Crystal; Symmetry; System; Theory; Surface energy [J/m2]
BaHfKO6W; F-43m, No. 216; (211) slab; r²SCAN+rVV10; 1.7
Cu2HgSiTe4; Pmn2_1, No. 31; (010) slab; r2SCAN meta-GGA; 0.2